Calculated properties

| Formula | Symmetry | Case | Method | Remark | Result |
|---|---|---|---|---|---|
| Ta2W2S7Te | P1 | neutral W vacancy (5-fold site), 24-atom cell | rVV10 | doubtful: it relaxed to a cell whose proportions differ from the given one's by over 8% | density of electronic states g(E) within roughly 0.4 eV on either side of the Fermi level 0.396 states/eV per atom |
| Sc-Al-Sn compound Sc6AlSn | P4/mmm, no. 123 | neutral missing tin atom (V_{Sn}), 32-atom supercell | HSE06 | - | density of electronic states g(E) within roughly 0.4 eV on either side of the Fermi level 1.206 states/eV per atom |
| Hf-Cr-Al compound Hf2Cr3Al | R-3m, no. 166 | neutral aluminum-on-hafnium antisite (Al_{Hf}), 24-atom supercell | r²SCAN | - | density of electronic states g(E) within roughly 0.4 eV on either side of the Fermi level 0.979 states/eV per atom |
| Ba-Ni-Au compound BaNi4Au8 | I4/mmm, no. 139 | neutral boron interstitial defect (B_{i}), 26-atom supercell | HSE12 | - | density of electronic states g(E) within roughly 0.4 eV on either side of the Fermi level 0.311 states/eV per atom |
| Hf2Ti2VN5 | R-3m | - | r²SCAN | - | density of electronic states g(E) within roughly 0.4 eV on either side of the Fermi level 0.483 states/eV per atom |
| Ca2Rh4Sn3Sb | C222 | Bi substituting for Sn (4-fold site), 1 in 9 | BEEF-vdW | - | density of electronic states g(E) within roughly 0.4 eV on either side of the Fermi level 0.543 states/eV per atom |
| IrO2 | Pa-3 | Se substituting for O, 1 in 16 | vdW-DF-cx | - | density of electronic states g(E) within roughly 0.4 eV on either side of the Fermi level 0.574 states/eV per atom |
| Hf4SbAs2P | P-6m2, no. 187 | antimony-site silver (Ag_{Sb}), 1 out of 4 | HSE06 | - | density of electronic states g(E) within roughly 0.4 eV on either side of the Fermi level 0.279 states/eV per atom |
| Ca-Zn-In compound CaZnIn | Pnma, no. 62 | neutral indium-on-zinc antisite (In_{Zn}), 24-atom supercell | HSE06 | - | density of electronic states g(E) within roughly 0.4 eV on either side of the Fermi level 0.322 states/eV per atom |
| BaPt2Cd4 | P42/mnm | Hg substituting for Cd, 1 in 16 | TM | - | density of electronic states g(E) within roughly 0.4 eV on either side of the Fermi level 0.376 states/eV per atom |
| hexagonal Cu3P | - | phosphorus-site antimony (Sb_{P}), 1 out of 6 | HSE06 | - | density of electronic states g(E) within roughly 0.4 eV on either side of the Fermi level 0.093 states/eV per atom |
| Mg-Pd-Sn compound Mg5Pd6Sn | P2/m, no. 10 | - | WC | - | density of electronic states g(E) within roughly 0.4 eV on either side of the Fermi level 0.379 states/eV per atom |
| Sc-Ta-Cr compound ScTaCr4 | F-43m, no. 216 | tantalum-site molybdenum (Mo_{Ta}), doped with 12.5% molybdenum | r²SCAN+rVV10 | - | density of electronic states g(E) within roughly 0.4 eV on either side of the Fermi level 0.567 states/eV per atom |
| V-Co-Rh-Pt compound V2Co2RhPt | Pm, no. 6 | - | PBEsol | doubtful: it relaxed to a cell whose proportions differ from the given one's by over 8% | density of electronic states g(E) within roughly 0.4 eV on either side of the Fermi level 1.061 states/eV per atom; enthalpy of mixing ΔH_mix from the Cmmm end members V2Rh3Pt and V2Co3Pt 5.268 meV atom⁻¹ |
| Sc5Rh2Au | Fmmm | - | optB88-vdW | - | density of electronic states g(E) within roughly 0.4 eV on either side of the Fermi level 0.976 states/eV per atom |
| B2 RuAl | - | aluminum-site beryllium (Be_{Al}), doped with 12.5% beryllium | HSE06 | doubtful | density of electronic states g(E) within roughly 0.4 eV on either side of the Fermi level 0.661 states/eV per atom |
| niobium selenide (Nb5Se4) | I4/m, no. 87 | niobium-site platinum (Pt_{Nb}) (12-fold site), doped with 20% platinum | PBEsol | - | density of electronic states g(E) within roughly 0.4 eV on either side of the Fermi level 0.555 states/eV per atom |
| Pt-Pd-Bi compound PtPd9Bi2 | P4/mmm, no. 123 | neutral bismuth self-interstitial (Bi_{i}), 24-atom supercell | SCAN+rVV10 | - | density of electronic states g(E) within roughly 0.4 eV on either side of the Fermi level 0.769 states/eV per atom |
| yttrium ruthenium arsenide (YRu4As12) | Im-3, no. 204 | - | r²SCAN | - | density of electronic states g(E) within roughly 0.4 eV on either side of the Fermi level 0.391 states/eV per atom |
| Mg-Ag-Sn compound Mg6Ag5Sn | C2/m, no. 12 | neutral missing silver atom (V_{Ag}) (site 3 of 3), 24-atom supercell | PBEsol | - | density of electronic states g(E) within roughly 0.4 eV on either side of the Fermi level 0.300 states/eV per atom |
| WAl5 | P6322 | Lu substituting for W, 1 in 8 | LAK | - | density of electronic states g(E) within roughly 0.4 eV on either side of the Fermi level 0.228 states/eV per atom |
| tin antimonide (Sn3Sb4) | C2/m, no. 12 | - | HSE06 | - | density of electronic states g(E) within roughly 0.4 eV on either side of the Fermi level 0.287 states/eV per atom |
| La6CO5 | C2/m, no. 12 | neutral missing lanthanum atom (V_{La}) (site 1 of 2), 36-atom supercell | HSE06 | - | density of electronic states g(E) within roughly 0.4 eV on either side of the Fermi level 0.269 states/eV per atom |
| CaNi2SiAs | I4mm, no. 107 | arsenic-site gallium (Ga_{As}), 1 out of 5 | PBEsol | - | density of electronic states g(E) within roughly 0.4 eV on either side of the Fermi level 0.603 states/eV per atom |